Relaxed structures from a DFT study of interstitial Zn at the P core of the 30° Shockley partial in AlP (F-43m)

They can include metastable forms and reference structures, such as a clean host or a free molecule. Learned potentials proposed many of the starting structures, and made any amorphous part.

The host after the guest has left (288 Al and 288 P atoms), relaxed in r2SCAN:
576
Lattice="20.7067 -18.9869 0.9243 19.6401 18.9869 -0.847 0 0 15.4947" pbc="T T T"
P 12.064 9.072 -0.363
Al 27.749 9.901 -0.295
P 16.595 5.919 -0.199
P 23.326 5.925 -0.163
Al 18.833 6.706 -0.165
Al 25.547 6.727 -0.217
P 18.816 9.079 -0.182
P 25.526 9.089 -0.22
Al 14.314 9.854 -0.249
Al 21.054 9.872 -0.173
P 14.342 12.238 -0.229
Al 16.594 13.022 -0.154
Al 23.301 13.042 -0.165
P 21.167 2.761 -0.085
Al 16.647 3.546 -0.132
Al 23.384 3.559 -0.107
P 21.064 12.242 -0.141
P 16.651 15.4 -0.071
P 23.337 15.411 -0.085
Al 14.62 0.379 0.05
Al 21.3 0.393 0.031
Al 18.908 16.205 -0.045
P 12.43 -0.421 0.123
Al 25.951 -2.771 0.227
Al 12.515 -2.779 0.271
P 28.294 -6.708 0.373
P 30.558 -3.48 0.368
Al 10.346 -5.968 0.479
Al 30.538 -5.893 0.461
P 10.325 -3.627 0.521
P 8.107 -6.736 0.587
Al 5.935 -2.765 0.706
Al 32.838 -2.794 0.748
P 6.055 -0.393 0.881
Al 3.861 0.408 0.947
P 39.771 -0.405 1.024
P 33.091 -0.407 1.064
Al 37.572 0.407 1.076
P 4.083 2.78 1.169
Al 6.362 3.546 1.236
P 6.415 5.927 1.331
Al 33.369 3.654 1.377
P 33.359 5.997 1.44
Al 31.1 0.649 1.451
Al 8.681 6.671 1.492
P 10.973 2.655 1.604
P 31.125 2.933 1.583
P 13.197 5.882 1.646
Al 28.881 6.768 1.607
P 28.875 9.115 1.623
Al 10.938 9.881 1.552
Al 13.228 3.49 1.717
P 26.67 5.942 1.717
Al 15.444 6.685 1.723
P 15.441 9.067 1.699
Al 24.401 9.87 1.724
P 17.807 2.764 1.819
P 24.505 2.761 1.839
Al 20.031 3.554 1.837
Al 26.703 3.582 1.763
P 19.968 5.922 1.778
Al 22.197 6.713 1.771
P 22.171 9.078 1.76
Al 17.687 9.857 1.753
P 17.706 12.233 1.783
P 24.397 12.23 1.759
Al 19.95 13.029 1.804
P 19.995 15.402 1.883
Al 22.238 16.214 1.867
P 15.791 -0.408 1.97
P 22.439 -0.403 1.982
P 29.12 -0.388 1.979
Al 11.166 0.296 2.023
Al 17.981 0.399 1.956
Al 24.652 0.397 1.965
P 18.086 -16.207 2.117
Al 20.33 -15.408 2.086
P 20.335 -3.554 2.101
Al 15.866 -2.774 2.11
Al 22.565 -2.772 2.111
P 20.391 -13.036 2.163
Al 15.955 -12.217 2.212
Al 22.638 -12.248 2.175
P 15.946 -9.858 2.241
P 22.657 -9.873 2.202
Al 18.18 -9.073 2.199
P 18.157 -6.707 2.181
P 24.899 -6.716 2.221
Al 13.692 -5.949 2.247
Al 20.389 -5.923 2.169
P 13.663 -3.591 2.182
P 27.113 -3.548 2.203
Al 11.483 -9.129 2.35
Al 24.905 -9.098 2.251
Al 27.144 -5.934 2.289
Al 29.362 -2.769 2.257
P 29.406 -9.917 2.381
P 11.486 -6.793 2.361
P 31.663 -6.705 2.429
Al 6.987 -5.97 2.54
Al 9.218 -2.902 2.511
Al 33.923 -5.953 2.622
P 6.98 -3.618 2.622
P 33.968 -3.563 2.7
Al 36.244 -2.789 2.792
P 2.714 -0.396 2.857
Al 0.518 0.408 2.906
Al 7.091 0.39 2.886
P 36.405 -0.407 2.985
Al 34.227 0.45 3.04
P 9.194 -0.602 3.192
P 7.493 2.738 3.181
P 34.394 2.803 3.304
Al 32.25 6.759 3.406
Al 9.803 3.44 3.479
Al 29.976 3.668 3.545
P 9.808 5.847 3.458
P 30.008 6.005 3.533
P 12.062 9.07 3.509
Al 12.054 6.673 3.557
Al 14.311 9.859 3.623
Al 27.747 9.883 3.573
P 14.334 12.246 3.645
P 14.429 2.749 3.681
P 27.815 2.793 3.713
Al 16.66 3.548 3.736
P 16.599 5.919 3.672
P 23.322 5.924 3.709
Al 18.836 6.705 3.708
Al 25.541 6.725 3.659
P 18.816 9.076 3.692
P 25.522 9.084 3.652
Al 21.054 9.867 3.701
P 21.06 12.236 3.733
Al 16.588 13.024 3.719
Al 23.296 13.032 3.708
P 21.162 2.76 3.786
Al 23.376 3.559 3.768
P 16.636 15.403 3.803
P 23.319 15.399 3.784
Al 18.892 16.205 3.83
P 12.503 -0.446 3.898
P 19.094 -0.399 3.913
P 25.775 -0.407 3.929
Al 14.67 0.386 3.88
Al 21.302 0.393 3.903
Al 27.956 0.445 3.888
P 21.42 -16.205 4.019
Al 23.678 -15.412 4.034
Al 19.205 -2.766 4.029
Al 16.999 -15.397 4.068
P 17.041 -13.029 4.141
P 23.746 -13.037 4.115
Al 19.282 -12.239 4.107
P 19.291 -9.868 4.135
Al 21.532 -9.085 4.135
P 21.516 -6.712 4.115
Al 17.035 -5.925 4.122
Al 23.756 -5.935 4.144
P 16.987 -3.56 4.056
P 23.707 -3.56 4.071
Al 12.554 -2.811 4.12
Al 25.943 -2.778 4.111
Al 26.007 -12.275 4.19
P 26.031 -9.889 4.201
Al 14.829 -9.082 4.192
P 14.812 -6.724 4.182
P 12.602 -9.883 4.281
Al 28.283 -9.11 4.298
P 28.29 -6.712 4.251
Al 10.37 -6.074 4.319
Al 30.536 -5.904 4.342
P 10.399 -3.758 4.325
P 30.552 -3.49 4.26
P 8.107 -6.755 4.453
Al 5.906 -2.771 4.58
Al 32.83 -2.787 4.637
P 5.958 -0.401 4.786
Al 3.794 0.418 4.826
P 33.059 -0.396 4.949
P 39.718 -0.402 4.897
Al 37.516 0.408 4.951
P 4.082 2.782 5.044
Al 6.378 3.512 5.128
P 6.42 5.9 5.21
Al 33.358 3.651 5.28
P 33.355 5.995 5.333
Al 8.682 6.662 5.369
Al 10.938 9.877 5.426
P 9.264 -0.61 5.497
Al 31.089 0.651 5.485
P 11.031 2.701 5.47
P 31.112 2.939 5.479
P 13.214 5.911 5.516
Al 28.875 6.775 5.486
P 28.874 9.12 5.494
Al 13.266 3.531 5.586
P 26.665 5.946 5.591
Al 15.458 6.699 5.595
Al 22.199 6.712 5.648
P 15.447 9.077 5.569
P 22.175 9.079 5.634
Al 17.692 9.862 5.625
Al 24.406 9.874 5.599
P 24.406 12.237 5.629
P 17.807 2.764 5.695
P 24.493 2.762 5.712
Al 20.033 3.552 5.715
Al 26.689 3.588 5.654
P 19.97 5.921 5.653
P 17.707 12.236 5.653
Al 19.95 13.029 5.676
Al 22.23 16.21 5.738
Al 11.381 0.356 5.797
Al 17.965 0.398 5.837
Al 24.617 0.397 5.842
P 19.99 15.401 5.751
P 15.762 -0.401 5.852
P 22.413 -0.407 5.858
P 29.09 -0.399 5.86
P 18.067 -16.209 5.994
Al 20.314 -15.407 5.962
P 20.382 -13.035 6.038
Al 20.385 -5.926 6.047
P 20.329 -3.557 5.982
Al 15.864 -2.767 5.987
Al 22.557 -2.774 5.99
Al 15.95 -12.218 6.096
Al 22.63 -12.248 6.052
P 15.943 -9.859 6.125
P 22.652 -9.873 6.076
Al 18.177 -9.075 6.078
Al 24.901 -9.1 6.126
P 18.154 -6.709 6.064
P 24.894 -6.719 6.096
Al 13.689 -5.943 6.124
P 13.66 -3.581 6.066
P 27.104 -3.552 6.084
Al 11.482 -9.124 6.241
Al 27.139 -5.938 6.168
Al 9.257 -2.9 6.201
Al 29.352 -2.775 6.152
P 29.406 -9.924 6.254
P 11.483 -6.786 6.256
P 31.663 -6.709 6.307
Al 6.997 -5.954 6.406
Al 33.919 -5.942 6.5
P 7.01 -3.597 6.473
P 33.957 -3.551 6.588
Al 36.235 -2.784 6.672
P 2.673 -0.402 6.726
Al 7.305 0.314 6.67
Al 0.49 0.412 6.773
P 36.379 -0.404 6.873
Al 34.185 0.435 6.984
P 7.556 2.684 7.049
P 34.383 2.795 7.196
P 9.82 5.849 7.329
Al 32.239 6.771 7.298
Al 9.837 3.442 7.358
Al 29.966 3.684 7.445
P 29.995 6.024 7.408
Al 12.061 6.68 7.433
P 12.066 9.076 7.384
Al 27.75 9.902 7.445
P 16.601 5.923 7.547
Al 25.546 6.728 7.54
P 25.527 9.09 7.527
Al 14.316 9.861 7.495
P 14.34 12.245 7.513
P 14.426 2.76 7.559
P 27.804 2.791 7.581
Al 16.659 3.55 7.613
P 23.325 5.924 7.587
Al 18.839 6.707 7.583
P 18.82 9.08 7.565
Al 21.057 9.871 7.575
P 21.065 12.241 7.604
Al 16.593 13.026 7.592
Al 23.302 13.041 7.578
P 23.338 15.408 7.645
P 21.163 2.76 7.666
Al 23.381 3.558 7.652
P 16.647 15.402 7.671
Al 18.902 16.206 7.703
P 12.414 -0.416 7.801
P 19.076 -0.397 7.796
P 25.73 -0.407 7.788
Al 14.61 0.392 7.758
Al 21.291 0.393 7.787
Al 27.911 0.434 7.754
P 21.415 -16.204 7.887
Al 16.983 -15.402 7.949
Al 23.676 -15.412 7.905
P 16.973 -3.553 7.939
P 23.699 -3.564 7.946
Al 19.194 -2.765 7.909
P 17.038 -13.033 8.02
P 23.745 -13.038 7.987
Al 19.278 -12.242 7.985
P 19.29 -9.872 8.012
Al 21.53 -9.088 8.011
P 21.513 -6.716 7.991
Al 17.027 -5.919 8.001
Al 23.752 -5.937 8.019
Al 12.518 -2.781 7.984
Al 25.931 -2.773 7.989
Al 26.008 -12.279 8.059
P 26.032 -9.893 8.071
Al 14.823 -9.072 8.073
P 14.801 -6.711 8.066
P 28.291 -6.716 8.124
P 30.557 -3.491 8.137
P 12.594 -9.865 8.175
Al 28.283 -9.112 8.17
Al 10.349 -5.97 8.178
Al 30.536 -5.898 8.217
P 10.334 -3.627 8.159
P 8.11 -6.734 8.322
Al 5.932 -2.755 8.443
Al 32.826 -2.731 8.528
P 6.015 -0.387 8.56
Al 3.832 0.409 8.646
P 39.745 -0.404 8.778
Al 37.544 0.404 8.818
P 32.968 -0.356 8.865
P 4.096 2.776 8.902
Al 6.397 3.499 8.977
P 6.427 5.893 9.069
Al 33.31 3.638 9.165
P 33.353 5.99 9.21
Al 8.686 6.663 9.238
P 31.082 2.931 9.331
Al 10.94 9.881 9.301
P 9.119 -0.528 9.437
P 11.027 2.713 9.355
P 13.216 5.915 9.393
Al 28.877 6.795 9.363
P 15.45 9.08 9.443
P 28.87 9.144 9.37
Al 13.257 3.534 9.467
Al 26.716 3.577 9.543
P 19.969 5.921 9.528
P 26.673 5.944 9.47
Al 15.459 6.702 9.47
Al 22.199 6.713 9.523
P 22.176 9.081 9.508
Al 17.695 9.866 9.499
Al 24.407 9.879 9.473
P 17.714 12.242 9.527
P 24.405 12.241 9.501
Al 19.959 13.036 9.549
P 17.8 2.765 9.572
P 24.508 2.764 9.595
Al 20.028 3.551 9.591
P 20.01 15.409 9.625
Al 22.259 16.217 9.607
P 15.71 -0.39 9.734
P 22.42 -0.405 9.738
P 29 -0.422 9.655
Al 11.219 0.349 9.706
Al 17.929 0.397 9.714
Al 24.629 0.397 9.727
Al 20.317 -15.41 9.835
P 18.074 -16.212 9.863
P 20.386 -13.039 9.912
Al 22.632 -12.251 9.926
P 22.653 -9.877 9.95
P 18.153 -6.708 9.937
Al 20.385 -5.925 9.921
P 20.327 -3.556 9.856
P 13.616 -3.549 9.944
Al 15.832 -2.757 9.864
Al 22.556 -2.773 9.865
Al 31.051 0.657 9.919
Al 15.944 -12.22 9.971
P 15.944 -9.858 9.998
Al 18.177 -9.075 9.952
Al 24.9 -9.102 9.996
P 24.891 -6.726 9.967
Al 13.667 -5.911 10.001
Al 27.133 -5.943 10.038
P 27.09 -3.566 9.953
Al 29.324 -2.75 10
P 29.408 -9.923 10.127
Al 11.464 -9.059 10.117
P 11.442 -6.701 10.134
Al 9.203 -2.749 10.079
P 31.667 -6.706 10.18
Al 6.993 -5.944 10.277
P 7.003 -3.596 10.342
Al 33.926 -5.945 10.366
P 33.979 -3.563 10.443
Al 36.253 -2.784 10.541
Al 7.267 0.365 10.501
P 2.752 -0.395 10.597
Al 0.545 0.405 10.648
P 36.442 -0.413 10.736
Al 34.237 0.378 10.803
P 7.529 2.724 10.932
P 34.389 2.76 11.05
Al 9.818 3.454 11.226
P 9.816 5.859 11.206
Al 32.236 6.792 11.157
Al 30.026 3.707 11.306
P 29.996 6.049 11.286
Al 12.06 6.681 11.308
P 12.067 9.077 11.259
Al 27.751 9.916 11.324
P 14.415 2.76 11.438
P 16.598 5.921 11.422
Al 25.55 6.734 11.41
P 18.82 9.081 11.439
P 25.529 9.097 11.402
Al 14.317 9.861 11.369
Al 21.058 9.874 11.448
P 14.343 12.245 11.386
P 21.163 2.761 11.54
P 27.859 2.771 11.46
Al 16.65 3.547 11.491
Al 23.382 3.558 11.523
P 23.327 5.927 11.461
Al 18.836 6.708 11.457
P 21.071 12.246 11.479
Al 16.596 13.027 11.466
Al 23.309 13.046 11.454
P 16.654 15.403 11.548
P 23.353 15.415 11.527
Al 27.966 0.389 11.626
Al 18.912 16.207 11.575
P 12.327 -0.395 11.713
P 19.072 -0.396 11.661
P 25.756 -0.405 11.681
Al 14.546 0.392 11.654
Al 21.289 0.393 11.659
P 21.43 -16.207 11.755
Al 16.976 -15.412 11.814
Al 23.69 -15.419 11.768
P 23.703 -3.564 11.818
P 16.965 -3.55 11.804
Al 19.188 -2.763 11.779
P 17.043 -13.04 11.888
P 23.753 -13.042 11.857
Al 26.013 -12.275 11.919
Al 19.28 -12.245 11.856
P 19.294 -9.874 11.883
P 26.036 -9.888 11.939
Al 14.824 -9.061 11.94
Al 21.532 -9.088 11.884
P 14.796 -6.701 11.929
P 21.516 -6.716 11.863
Al 17.024 -5.915 11.869
Al 23.755 -5.937 11.891
Al 12.472 -2.753 11.877
Al 25.935 -2.771 11.858
P 12.592 -9.841 12.031
Al 28.287 -9.106 12.042
P 28.298 -6.709 11.994
P 30.569 -3.467 11.99
Al 10.312 -5.876 12.076
Al 30.54 -5.879 12.083
P 10.254 -3.509 12.081
P 8.101 -6.717 12.203
Al 5.957 -2.765 12.319
Al 32.863 -2.764 12.381
P 6.13 -0.396 12.456
Al 3.919 0.403 12.533
Al 31.127 0.658 12.526
P 39.771 -0.403 12.649
Al 37.565 0.402 12.692
P 33.186 -0.43 12.768
P 4.099 2.777 12.777
Al 6.377 3.542 12.847
P 6.422 5.925 12.943
Al 33.344 3.646 13.004
P 33.367 5.996 13.061
Al 8.686 6.671 13.114
P 10.996 2.7 13.229
P 31.138 2.912 13.214
Al 28.878 6.795 13.235
P 28.871 9.144 13.248
Al 10.94 9.884 13.173
Al 13.237 3.519 13.343
P 13.207 5.904 13.269
P 26.675 5.943 13.339
Al 15.452 6.696 13.344
P 15.447 9.076 13.317
Al 24.407 9.881 13.347
P 17.798 2.764 13.446
Al 26.721 3.576 13.378
P 19.968 5.922 13.401
Al 22.198 6.715 13.395
P 22.176 9.083 13.382
Al 17.692 9.863 13.372
P 17.713 12.239 13.402
P 24.407 12.245 13.381
Al 19.958 13.035 13.423
P 24.514 2.764 13.463
Al 20.027 3.551 13.463
P 20.012 15.409 13.501
Al 22.26 16.218 13.484
P 15.717 -0.395 13.593
P 22.429 -0.404 13.609
P 29.208 -0.347 13.572
Al 17.932 0.396 13.578
Al 24.638 0.397 13.596
P 18.083 -16.211 13.73
Al 20.328 -15.412 13.702
P 20.331 -3.555 13.723
Al 15.829 -2.76 13.732
Al 22.56 -2.772 13.735
Al 11.19 0.348 13.679
P 20.392 -13.039 13.783
Al 22.639 -12.25 13.795
Al 15.955 -12.216 13.834
P 22.659 -9.874 13.822
Al 18.181 -9.073 13.821
P 18.156 -6.707 13.802
P 24.903 -6.715 13.839
Al 20.388 -5.924 13.791
P 13.613 -3.556 13.806
P 27.122 -3.541 13.819
P 15.949 -9.856 13.861
Al 24.907 -9.096 13.866
Al 13.668 -5.915 13.869
Al 27.147 -5.925 13.906
Al 29.361 -2.709 13.857
P 29.409 -9.916 14.002
Al 11.463 -9.057 13.975
P 11.44 -6.699 13.987
P 31.666 -6.703 14.048
Al 9.222 -2.739 14.13
Al 33.929 -5.958 14.244
Al 6.996 -5.939 14.164
P 7.01 -3.587 14.241
P 33.984 -3.578 14.323
Al 36.255 -2.786 14.417
P 2.772 -0.392 14.462
Al 0.56 0.405 14.517
Al 7.223 0.393 14.455
P 36.461 -0.412 14.628
P 9.304 -0.499 14.71
Al 34.283 0.434 14.669
P 7.488 2.758 14.8
P 34.414 2.796 14.917
Al 32.246 6.771 15.009
Al 9.789 3.44 15.1
Al 30.002 3.671 15.129
P 9.809 5.851 15.083
P 30.008 6.014 15.151
Al 12.052 6.674 15.182
P 14.416 2.746 15.31
P 27.835 2.793 15.33
Al 27.996 0.436 15.448
P 19.087 -0.397 15.522
P 25.8 -0.401 15.544
P 21.43 -16.207 15.632
Al 23.689 -15.419 15.644
Al 19.197 -2.765 15.646
Al 17.006 -15.398 15.685
P 23.752 -13.042 15.732
Al 19.288 -12.239 15.727
P 21.521 -6.711 15.734
Al 17.029 -5.921 15.736
P 16.976 -3.557 15.665
P 23.714 -3.558 15.689
P 17.05 -13.029 15.758
Al 26.009 -12.267 15.799
P 19.297 -9.868 15.754
P 26.033 -9.882 15.817
Al 14.827 -9.075 15.805
Al 21.537 -9.084 15.755
P 14.804 -6.716 15.79
Al 23.761 -5.933 15.762
P 12.597 -9.866 15.882
Al 28.285 -9.105 15.916
